{"compound": "monoclinic O₂Zr", "space_group": "P2₁/c", "system": "Al on the Zr site neighboring Ge on the Zr site, in its lowest form at each charge", "method": "DD-r²SCAN", "remark": "its two charges lie on unlike sites or axes; not checked against measurements", "E(-3/-1) - E_VBM [eV]": 4.42, "shift per unit pressure of the (-1/-3) defect level measured from the valence band edge, ET − EV [meV/GPa]": 45, "pressure coefficient of the energy separation from the (-1/-3) level up to the CBM [meV/GPa]": -43}
{"compound": "GaN (gallium nitride)", "system": "Ir interstitial, charge 0, spin 1/2, about Cs symmetry, nucleus: Ga with 4 N at 1.91 to 1.96 Å, 4.28 Å from the atom with the most spin", "method": "PBEsol on HSE06 geometries", "⁶⁹Ga nuclear quadrupole coupling eQV_zz/h [MHz]": 3.72, "Voronoi spin population of the atom [electrons]": 0.001}
{"compound": "α-cristobalite SiO2(101) with 4.9 single silanols per nm²", "system": "gain peak (mostly the O-H stretch of OH bonded to Si) in the infrared difference spectrum (after less before, reacting groups only, field normal to the surface, 20 cm-1 line width) of the step Al-O-H* + HfCl4 → Al-O-HfCl3* + HCl (earlier: AlMe3 monomer binds at O-H and loses Me as CH4, then H2O replaces the grafted group's Me with OH, releasing CH4 (twice)), 1.6 nm² cell", "method": "r²SCAN+rVV10", "remark": "not checked against measurements; the product may have lower forms", "IR intensity increase ΔI per cell, as one line of the same peak height [km/mol]": 10}
{"compound": "self-supported h-BN sheet one atomic layer thick", "system": "one impact of a neutral 25 eV Ar atom, incident along the normal, on a line that passes 0.08 Å from N at the top and 1.38 Å from B at the top, slab at 0 K, depths below the host's highest atom, negative above it", "method": "r²SCAN molecular dynamics", "remark": "one trajectory, not a mean", "Ek(projectile) at t = 103 fs [eV]": 2.63}
{"compound": "CCHCHCHC* → CHCHCHC* + C* on Pt(111)", "method": "r²SCAN+rVV10//rev-vdW-DF2", "remark": "the same calculation in rev-vdW-DF2 missed its lab check; the barrier may be too low, as DFT didn't follow the whole path", "activation energy from the adsorbed reactant [eV]": 1.47}
{"compound": "B-O₅Ta₂", "space_group": "C2/c", "system": "La on the Ta site", "method": "hybrid DFT (HSE06)", "remark": "this charge state isn't settled", "shortest La–O bond length, q = +4 [Å]": 2.23, "displacement of La from the lattice site in charge state +4 [Å]": 0.58}
{"compound": "vacant O site near the boundary between HfO₂/SiO₂ and a Si₀.₅Ge₀.₅(001) layer constrained to the in-plane Si lattice constant", "system": "0.3 Å into the Si0.5Ge0.5 from interface 1, the upper (001) face of Si0.5Ge0.5 against SiO2, total charge 0, reaction: Si-Si + HF → Si-F + H-Si", "method": "r²SCAN+rVV10", "remark": "one path at one site in one model; an end point may not be fully relaxed; not checked against measurements", "final-state energy on the reaction path, measured from the unreacted neutral site and isolated HF [eV]": -0.63}
{"compound": "RhAl", "space_group": "Pm-3m", "system": "S trapped at a vacancy of Rh, S next to 8 Al and 5 Rh", "method": "PBEsol on rescaled r²SCAN geometries", "remark": "not checked against measurements; the small cell strains the interstitial, raising its energy", "Eb of interstitial S to the vacancy (no ZPE, Eb > 0 for attraction) [eV]": 3.69, "vacancy trap binding energy for the sulfur interstitial (attraction positive, r2SCAN ZPVE included) [eV]": 3.73}
{"compound": "m-HfO₂", "system": "S on the O site neighboring the O vacancy, on the O site with 3 Hf neighbours at a mean 2.08 Å and the O site with 3 Hf neighbours at a mean 2.08 Å, net spin 1 μB at charge +1 and 0 μB at charge 0, in a metastable form at charge 0", "method": "hybrid DFT (HSE06)", "remark": "such values missed their lab check", "Franck–Condon relaxation energy in charge state +1 after a vertical transition from charge state 0 [eV]": 0.93, "HR factor, q = +1, starting at the q = 0 geometry": 33, "effective mode energy in charge state +1, one-dimensional +1/0 configuration coordinate [meV]": 22, "Franck–Condon relaxation energy in charge state 0 after a vertical transition from charge state +1 [eV]": 0.85, "HR factor, q = 0, starting at the q = +1 geometry": 30, "effective mode energy in charge state 0, one-dimensional +1/0 configuration coordinate [meV]": 21}
{"compound": "polar orthorhombic ZrO₂ (space group Pca2_1) with 3.12% of the cations replaced by Al and 1.56% of the anions replaced by H", "system": "stress-free, one quasi-random Zr31AlO63H cell, uniform polarization reversal through the tetragonal structure", "method": "DFT-PBEsol", "remark": "the same calculation in r2SCAN+rVV10 missed its lab check; real films switch at far lower fields", "intrinsic Ec from the steepest slope of the path (forward) [MV/cm]": 9.6, "homogeneous-switching coercive field from the path's steepest slope, backward [MV/cm]": 7.4}
{"compound": "BiSbTe₃", "space_group": "P2/m", "system": "Pb on the Sb site, an ordered alloy, with the pure elements as reservoirs", "method": "hybrid DFT (HSE06)", "remark": "an unsure finite-size correction; not checked against measurements", "formation energy ΔEf with the Fermi level at the center of the bandgap [eV]": -0.64, "favoured charge state with the Fermi energy at the middle of the band gap [e]": -1, "formation energy (charge -1, Fermi level at VBM) [eV]": -0.32}
{"compound": "fluorinated bixbyite In2O3(111), with 3.4 F per nm²", "system": "ligand transfer F* + Al(CH3)3 → CH3* + AlF(CH3)2, which hands CH3 to a top In atom (originally bonded to 3 O and 3 F; already with 2 CH3 in place of as many F; already 2.7 Å from its original site), 1.78 nm² cell", "method": "r²SCAN+rVV10", "carbon-indium distance in the transition-state geometry, for the bond that forms [Å]": 2.18, "aluminum-fluorine distance in the transition-state geometry, for the bond that forms [Å]": 2.78, "Al-C separation at the saddle point (bond broken in the reaction) [Å]": 3.00, "F-In separation at the saddle point (bond broken in the reaction) [Å]": 2.24, "lower bound on the imaginary frequency of the transition state [cm^-1]": 95}